compound; case; method; remark; result
B3-type GaN with cation-site occupancies of 25% Ca and 25% Hf; cell and ions relaxed to zero stress, single Ga24Ca12Hf12N48 SQS cell; r²SCAN+rVV10; -; "ECN(N) 3.5; mean bond length at N sites 2.027 Å"
H3PO4-mediated Si–O bond hydrolysis in Si(OH)3–OSiH3 (SiO2 cluster model) in water; associative alternative to the lowest reaction path identified, at 1 M etchant with 3 more explicit waters; ωB97M-V/C-PCM//B3LYP-D4; this method missed its lab check; Gibbs free energy barrier at 25 °C (largest rise from the reactants or any preceding minimum) 87.1 kJ/mol